rev-vdW-DF2 gives the fragmentation of surface-bound Al(CH3CH(CH2)CH3)3Cl into Al(CH3CH(CH2)CH3)2Cl and CH3CH(CH2)CH3 adsorbates on the (111) face of Al3Sc with a mixed aluminum–scandium top layer (remark: this method puts whole depositions too far uphill) an energy change of the surface reaction, each species adsorbed on its own of -0.77 eV.
HSE06 on r²SCAN+rVV10 geometries gives GaN with 25% cation-site La doping in the layered-hexagonal (h-BN-type) phase, layers held planar (stress-free, one quasi-random Ga36La12N48 cell) (remark: not checked against measurements) a relative energy with respect to the wurtzite phase of 372.6 meV per formula unit.
ωB97M-V/SMD//B3LYP-D4 predicts that aqueous-phase Zn–O bond scission by HCl in the Zn(OH)(H2O)2–OIn(OH)2(H2O) cluster model of In-, Ga-, Zn- or Sn-based oxides (IGZO, ITO, etc.) (3 further explicit waters, etchant at 1 mol/L, its parts already together, a path on which the metal first binds the new group) (remark: this method missed its lab check; the metal has fewer neighbors than in many solids, so may react far more easily than its film; the metal may hold too few waters; ωB97M-V's barriers on metals are below measured ones; forms with a further bridge, which can be much lower, were left out) has a gas-phase electronic component of the free-energy barrier at 25 °C of 15.0 kJ/mol, a contribution of implicit solvation to the free energy of activation at 25 °C of 15.0 kJ/mol, a zero-point energy contribution to the Gibbs free energy of activation at 25 °C of -3.1 kJ/mol, a thermal contribution to the activation enthalpy (excluding zero-point energy) at 25 °C of -1.2 kJ/mol and a −TΔS‡ at 25 °C of 2.1 kJ/mol.
PBEsol (partly with r²SCAN force constants) + T-matrix and Boltzmann transport gives P replacing O in GaInZnO4 [#160] (ordered model, (3 Ga + 1 Zn)-coordinated O site, charge +1, P relaxed off the site, no free-carrier scattering, 1e20 defects/cm³, averaged over directions) (remark: the same calculation in r2SCAN missed its lab check on dopants that give free carriers; the defect's scattering is probably a little low; the real, disordered material conducts heat much less well; probably a little high, from the phonon mesh) a lattice thermal conductivity reduction at room temperature of 24 % and an excess thermal resistivity at room temperature of 14 m K/kW.
r2SCAN gives H at the coincidence interface of Ir(111) with Ti(0001) (one solute atom per 1.02 nm², matched at 16:13 surface cells, rotated by 13.9°, Ti strained by 2.7% and 2.7%) (remark: this method missed its lab check; an idealized interface, with no sites tried inside the Ti; the interface's composition is only metastable; a lower structure may exist; the conductor would break within itself first) a change in Griffith work of interfacial separation per solute atom (Rice-Wang, negative if embrittling), solute on the iridium fracture surface of 0.38 eV and a change in ideal work of separation per area, solute remaining on the Ir surface of 0.06 J m⁻².
ωB97X-D3(BJ) gives the transition state of the gas-phase ligand exchange IrF6 + SiCl4 → IrClF5 + SiCl3F (quartet path, step 1 of 2) a silicon–fluorine distance for the bond that the reaction forms of 2.19 Å and a Si-F Mayer bond order (bond formed by the reaction) of 0.27.
transition-state theory on optB88-vdW//r²SCAN+rVV10 predicts that MoCl5 adsorbed on a full inhibitor layer of bis(dimethylamino)dimethylsilane (bound by SiMe2(NMe2)2 + H* → SiC4H12N* + C2H7N; 2.3 per nm²) on hydroxylated monoclinic ZrO2(-111), with 4.5 bridging OH per nm² (1.33 nm² cell, gas at 10 Pa) (remark: not checked against measurements; the reference layer relaxed to a lower form; with estimated vibrations) has a log10 of the equilibrium fractional coverage of the molecular (non-dissociated) precursor state at 400 °C, ignoring its reactions of -9.3.
ωB97M-V//ωB97X-D3(BJ) predicts that gaseous RhHCl (name: chlorohydridorhodium) (remark: not checked against measurements) has a vertical ionization energy of 9.41 eV, an AIE (cation rearranges) of 7.86 eV, a vertical electron affinity of 1.54 eV and an EA (adiabatic) of 2.21 eV.